Crystal & Method & Remark & Reaction energy without zero-point or thermal corrections [eV] & ΔG at 200 °C with each gas at 1 bar [eV] & ΔG at 300 °C with each gas at 1 bar [eV] & ΔG at 400 °C with each gas at 1 bar [eV] \\
\hline
reaction Mo(s) + MoCl4(g) → 2 MoCl2(s) & r²SCAN+rVV10//rev-vdW-DF2 & this method missed its lab check, putting depositions too far uphill & -2.52 & -1.30 & -1.07 & -0.83 \\